Simulation summary

A Zn atom (bonded to 4 O; 3.75 Å from the defect) at an O vacancy (charge 0; the missing O was bonded to 1 In, 1 Ga and 1 Zn; nearest metals Zn at 1.6 Å, Ga at 1.6 Å, In at 2.2 Å, Ga at 3.2 Å and Ga at 3.7 Å) in a-InGaZnO (In:Ga:Zn = 3:2:1) was studied in LAK on r²SCAN geometries (remark: such values missed their lab check; a learned potential made the glass), where its ⁶⁷Zn quadrupole coupling C_Q (eQV_zz/h) equals -18.2 MHz.
A Zn atom (neighbours O at 1.93, 1.99 and 2.13 Å; H at 1.61 Å; nearest metal Ga at 2.69 Å; 1.61 Å from the defect) at an O vacancy holding one H (charge -1; as H on metal; the missing O was bonded to 1 Ga and 3 Zn; nearest metals Ga at 1.6 Å, Zn at 1.8 Å, Zn at 2.1 Å, Zn at 2.7 Å and Ga at 3.2 Å) in amorphous ternary oxide containing gallium and zinc in a mole ratio of 1 to 5 was studied in LAK on r²SCAN geometries (remark: such values missed their lab check; a learned potential made the glass; metals trap two of the electrons, and in HSE06 such forms are almost never as stable as charge +1), where its ⁶⁷Zn quadrupole coupling C_Q (eQV_zz/h) equals 21.9 MHz and its quadrupolar asymmetry parameter η_Q equals 0.67.
Within DFT-r2SCAN, a Zn atom (bonded to 5 O; 3.50 Å from the defect) at an O vacancy with one H 2.8 Å away (charge -1; as H on metal; the missing O was bonded to 3 In; the metals nearest to the vacant site are In at 1.4 Å, Zn at 2.0 Å, Zn at 2.4 Å, In at 2.5 Å and Zn at 3.2 Å) in amorphous ternary oxide containing indium and zinc in a mole ratio of 2 to 1 (remark: such values missed their lab check; a learned potential made the glass; the structure isn't a minimum in HSE06; it may ionize in a larger cell; metals trap two of the electrons, and in HSE06 such forms are almost never as stable as charge +1) is found to have a ⁶⁷Zn quadrupole coupling C_Q (eQV_zz/h) of -18.5 MHz and a quadrupolar asymmetry parameter η_Q of 0.28.
Within DFT-r2SCAN, a Zn atom (bonded to 4 O; 3.80 Å from the defect) at an O vacancy holding two H (charge 0; as two H on metals; the missing O was bonded to 1 Ga and 2 Zn; nearest metals Ga at 1.8 Å, Zn at 2.0 Å, Zn at 2.1 Å, Zn at 2.8 Å and Zn at 3.7 Å) in amorphous ternary oxide containing gallium and zinc in a mole ratio of 1 to 1 (remark: such values missed their lab check; a learned potential made the glass) is found to have a ⁶⁷Zn quadrupole coupling C_Q (eQV_zz/h) of -30.8 MHz and a quadrupolar asymmetry parameter η_Q of 0.39.
A Zn atom (bonded to 4 O at 1.88 to 2.05 Å) in a-InGaZnO (In:Ga:Zn = 4:1:1) (undefected host, quenched structure no. 7) was studied in r²SCAN with semicore states (remark: such values missed their lab check; a learned potential made the glass), where its ⁶⁷Zn quadrupole coupling C_Q (eQV_zz/h) equals 21.8 MHz.
Within HSE06 on r²SCAN geometries, a Zn atom (bonded to 4 O; 3.24 Å from the defect) at an O vacancy (charge +2; the missing O was bonded to 1 Ga and 2 Zn; nearest metals Zn at 1.7 Å, Ga at 2.6 Å, Zn at 3.1 Å, Zn at 3.2 Å and Ga at 3.3 Å) in amorphous ternary oxide containing gallium and zinc in a mole ratio of 1 to 2 (remark: such values missed their lab check; a learned potential made the glass) is found to have a ⁶⁷Zn quadrupole coupling C_Q (eQV_zz/h) of 24.3 MHz.
Within DFT-r2SCAN, a Zn atom (bonded to 4 O; 3.26 Å from the defect) at an O vacancy (charge 0; the missing O was bonded to 3 Ga; nearest metals Ga at 1.5 Å, Ga at 1.5 Å, Ga at 2.0 Å, Ga at 3.2 Å and Zn at 3.3 Å) in amorphous ternary oxide containing gallium and zinc in a mole ratio of 5 to 1 (remark: such values missed their lab check; a learned potential made the glass) is found to have a ⁶⁷Zn quadrupole coupling C_Q (eQV_zz/h) of -16.5 MHz and a quadrupolar asymmetry parameter η_Q of 0.20.
Within DFT-r2SCAN, a Zn atom (bonded to 4 O; 3.14 Å from the defect) at an O vacancy holding one H (charge -1; as H on metal; the missing O was bonded to 2 In and 1 Ga; nearest metals Ga at 2.0 Å, In at 2.4 Å, In at 2.4 Å, Zn at 3.1 Å and Ga at 3.1 Å) in a-InGaZnO (In:Ga:Zn = 2:1:3) (remark: such values missed their lab check; a learned potential made the glass; it may ionize in a larger cell; metals trap two of the electrons, and in HSE06 such forms are almost never as stable as charge +1; includes a lasting rearrangement of the glass) is found to have a ⁶⁷Zn quadrupole coupling C_Q (eQV_zz/h) of 19.1 MHz and a quadrupolar asymmetry parameter η_Q of 0.45.
A Zn atom (bonded to 4 O; to 5 O without the defect; 3.79 Å from the defect) at interstitial H (charge -1; as a hydroxyl; nearest metals Zn at 2.5 Å, Zn at 2.5 Å, Zn at 2.5 Å, Zn at 2.6 Å and Zn at 3.1 Å) in amorphous ternary oxide containing indium and zinc in a mole ratio of 1 to 5 was studied in LAK on r²SCAN geometries (remark: such values missed their lab check; a learned potential made the glass; it may ionize in a larger cell; metals trap two of the electrons, and in HSE06 such forms are almost never as stable as charge +1), where its ⁶⁷Zn quadrupole coupling C_Q (eQV_zz/h) equals -22.8 MHz.
Within LAK on r²SCAN geometries, a Zn atom (bonded to 5 O at 2.01 to 2.15 Å) in a-InGaZnO (In:Ga:Zn = 1:1:4) (undefected host, quenched structure no. 5) (remark: such values missed their lab check; a learned potential made the glass) is found to have a ⁶⁷Zn quadrupole coupling C_Q (eQV_zz/h) of 19.0 MHz.
A Zn atom (bonded to 4 O; 2.94 Å from the defect) at an O vacancy with one H 2.4 Å away (charge -1; as H on metal; the missing O was bonded to 1 In and 2 Zn; the metals nearest to the vacant site are Zn at 1.5 Å, Zn at 1.6 Å, In at 2.4 Å, Zn at 2.8 Å and Zn at 2.9 Å) in a-InGaZnO (In:Ga:Zn = 5:1:6) was studied in HSE06 on r²SCAN geometries (remark: such values missed their lab check; a learned potential made the glass; it may ionize in a larger cell; metals trap two of the electrons, and in HSE06 such forms are almost never as stable as charge +1), where its ⁶⁷Zn quadrupole coupling C_Q (eQV_zz/h) equals 24.4 MHz.
A Zn atom (bonded to 4 O at 1.92 to 2.08 Å) (the lower in coupling of 2 such) in amorphous ternary oxide containing indium and zinc in a mole ratio of 1 to 2 (undefected host, quenched structure no. 3) was studied in r²SCAN with semicore states (remark: such values missed their lab check; a learned potential made the glass), where its ⁶⁷Zn quadrupole coupling C_Q (eQV_zz/h) equals 24.0 MHz.